compound, space group, system, functional, remark, result
alpha-quartz GeO2, P3121, "Hf on Ge's site next to N on O's site, charge +1, spin 1, about C1 symmetry", HSE06, such values missed their lab check; not corrected for spin contamination; values under 150 MHz may be the supercell's, spin-spin dipolar zero-field splitting parameter D 52508 MHz; magnitude of the zero-field splitting parameter E (spin-spin contribution only) 22 MHz
the reaction SiH2I2* → SiHI2* + H* on Si-terminated tetragonal WSi2(112) precovered with 5.6 I per nm², -, 1.24 nm² cell, rev-vdW-DF2, "the layer has a lower arrangement that the search missed; the barrier may be too high, as the path starts above the reactants' lowest state; the surface itself rearranges; the layer rearranges into a higher form than its reference, and a lower one may exist; may include a further rebuilding of the surface; a lower path, on which other bonds change too, may exist", "d(Si–H) at the transition state for the bond being cleaved 1.63 angstrom; rigid-slab imaginary frequency at the first-order saddle point, given as a positive number 415 1/cm; net charge on the adsorbate at the saddle point (Bader partitioning) -0.31 e; ZPE correction to the forward barrier -0.10 eV"
"Pb-doped Sr4Ti3O10 (Ruddlesden-Popper phase, 1 Sr replaced per 2 formula units)", -, "stress-free, space group P1, the ideal Ruddlesden-Popper cell's axes a ≤ b, single domain at 0 K and fixed strain", PBEsol, "the same calculation in r2SCAN+rVV10 missed its lab check; the cell is polar, so this may be a frozen ferroelectric's response", "differential permittivity along a averaged over fields from −1 to +1 MV/cm 185; P(1 MV/cm) − P(0) along a in the stiffer sense 15.47 μC/cm2; energy storage density at 1 MV/cm along the a axis, in the stiffer sense 5.51 J/cm³; P(1 MV/cm) − P(0) along a in the softer sense 17.05 μC/cm2; ESD at 1 MV/cm along a (softer bias polarity) 5.73 J/cm³"
rhombohedral LaAlO3, R-3c, "N on O's site next to a vacancy of O, charge +1, atom: N with 2 Al at 1.86 to 1.95 Å and 4 La at 2.56 to 2.75 Å, part of the defect", HSE06 ΔSCF on r2SCAN geometries, such values missed their lab check, ΔEB(N 1s) relative to N_O (q = -1) 0.61 eV
low quartz (SiO2), -, "(Li_i–Ga_Si) defect complex, charge +1, spin 1/2, about C1 symmetry, nucleus: O with 2 Si at 1.59 to 1.64 Å, 2.54 Å from the atom with the most spin", HSE06, "HSE06, which gave the structure, may spread the hole too far", smallest-magnitude principal value of the ¹⁷O hyperfine tensor 8.29 MHz; principal component of A(¹⁷O) with the second-largest magnitude 8.55 MHz; oxygen-17 hyperfine interaction tensor eigenvalue farthest from zero -25.1 MHz; core contribution to the ¹⁷O Fermi contact term 9.15 MHz
CH3CHCHC(CH3)O adsorbed on RuAl(110) exposing both Al and Ru atoms, -, -, detailed balance with unit sticking on r2SCAN+rVV10//rev-vdW-DF2, the same calculation in rev-vdW-DF2 missed its lab check on binding energies; the slab's lower magnetic state isn't used, lg(k_des/s⁻¹) at T = 200 °C -8.8; lg(k_des/s⁻¹) at T = 300 °C -3.9; lg(k_des/s⁻¹) at T = 400 °C -0.5
O-modified Ru(0001) (5.3 O nm⁻² added to the bare surface), -, "recoil ejection of Ru from the surface, θ = 0° kick along the outward normal to Ru, 11.19 eV, anchored by 9 Ru-Ru and 2 Ru-O bonds, 1.21 Å below the highest atom, 0.76 nm² cell, 0 K, single trajectory", r2SCAN molecular dynamics, -, site-projected magnetic moment of the Ru (atomic spheres) at 13.1 fs 0.00 μ_B; site-projected magnetic moment of the Ru (atomic spheres) at 24.27 fs 2.01 μ_B; site-projected magnetic moment of the Ru (atomic spheres) at 38.78 fs 2.82 μ_B; site-projected magnetic moment of the Ru (atomic spheres) at 51.82 fs 2.97 μ_B; site-projected magnetic moment of the Ru (atomic spheres) at 69.2 fs 2.86 μ_B; site-projected magnetic moment of the Ru (atomic spheres) at 87.2 fs 2.85 μ_B
reaction Ni(acac)2* → Ni(acac)* + acac* on Al/Ni-terminated NiAl(110) precovered with 1.2 acac per nm², -, "1.64 nm² cell, acac: acetylacetonate", harmonic transition-state theory on RPBE//rev-vdW-DF2, "the barrier may be far too high, as the path may not begin at the reactant's lowest pose; the path may rise further; only an estimate, as no saddle converged; may be too fast, as any rise to the separated fragments isn't counted", "log10(reaction probability per collision from the gas) at 300 °C, site blocking by the layer ignored -17.9"
a-In–Ga–Zn–O with cation ratio In:Ga:Zn = 2:1:2, -, "In atom (bonded to 6 O; to 5 O without the defect; 3.02 Å from the defect) at interstitial H (charge +1; as a hydroxyl; nearest metals In at 2.6 Å, Zn at 2.7 Å, In at 2.7 Å, Ga at 2.7 Å and In at 3.0 Å)", r2SCAN, "such values missed their lab check, which had only other elements; a learned potential made the glass", C_Q (e²qQ/h) of ¹¹⁵In -338 MHz; EFG asymmetry parameter η 0.56
Mo, "Im-3m, cubic", "interstitial-substitutional H-P pair (P on the Mo site), separated by 4.21 Å, 1 host atom adjacent to both, 4 Mo around H, 108-site supercell", r2SCAN, not checked against measurements; may not be converged with the k-mesh, binding energy of the complex (positive if association is favoured) 0.032 eV
Al8SbAs7, "F-43m, cubic", "Gd_Al defect, ordered alloy, 16e site, CN = 4 (As), mean bond 2.48 Å", HSE06, -, "closest gadolinium–arsenic distance, charge state 0 2.76 angstrom; off-center displacement of Gd (charge state 0) 0.09 angstrom"
MoCl5 adsorbed on bare GaN(10-10), -, "coverage 1.01 per nm², reacted: split into MoCl3 (on Ga and N) and 2 × Cl (on Ga), 2 Mo-Cl bonds opened", rev-vdW-DF2//r2SCAN+rVV10, not checked against measurements; other products may be lower, "energy of reactive adsorption from the gas phase, negative for exothermic adsorption -4.37 eV"
solid Pt(C11H21N2)(allyl) (C11H21N2 has SMILES CC(=CC(C)=NC(C)C)[N-]C(C)C), -, "molecular crystal, P21/c symmetry, primitive-cell Z = 4, hypothetical structure with the Pd analogue as template", r2SCAN+rVV10//rev-vdW-DF2, the same calculation in rev-vdW-DF2 missed its lab check on differences between like compounds, electronic energy change on sublimation (no vibrational terms) 126.5 kJ/mol; sublimation enthalpy at 298 K from the static energy with a −2RT correction 121.6 kJ/mol
MgO, Fm-3m, "Al migration by the interstitial mechanism, path: the lowest for long-range travel, charge +1", HSE06, not checked against measurements, "activation energy for migration 1.61 eV; migration volume (positive if pressure raises the barrier) 3.2 Å3; dE_m/dε for in-plane biaxial strain, (001) plane (ε > 0 in tension, min. over orientations) -210 meV/%; strain derivative of the migration barrier for biaxial strain in the (001) plane (tensile positive), maximum over orientations 36 meV/%; min. dE_m/dε over orientations (uniaxial stress ∥ [110], tensile ε > 0) -178 meV/%; (∂Em/∂ε)_max over orientations, uniaxial stress along [110], tension positive 44 meV/%"
pristine copper (111) substrate, -, "C atom (bonded to O and Co; one of 2 alike) of intact adsorbed dicobalt hexacarbonyl tert-butylacetylene, coverage 0.67 × 10¹⁴ cm⁻²", r2SCAN on r2SCAN+rVV10 geometries, "partly dissociated, with a bond stretched by over 18%", ground-state QTAIM charge of C 1.01 e; Bader charge of C with the core hole (hole charge included) 0.37 e; adsorbate Bader electron gain in the core-hole state (overstates charge transfer) 0.90; highest minus lowest initial-state C 1s core-level shift (CLS) among like atoms 0.17 eV
a-Ga-Zn-O (cation ratio Ga:Zn = 1:2), -, "O atom (bonded to 1 Ga and 2 Zn; to 2 Ga and 2 Zn without the defect; 2.06 Å from the defect) at an O vacancy holding one H (charge +1; as H on metal; the missing O was bonded to 1 Ga and 3 Zn; nearest metals Ga at 1.8 Å, Zn at 2.3 Å, Zn at 2.4 Å, Zn at 2.5 Å and Zn at 3.6 Å)", r2SCAN, "not checked against measurements; a learned potential made the glass; without the cell's charged background, about 0.2 eV higher per unit of positive charge; with the core hole its sign may differ", "O 1s binding energy shift without final-state effects, relative to the O average in the defect-free film -0.12 eV; initial-state ΔBE(O 1s) vs. the same atom without the defect -0.01 eV"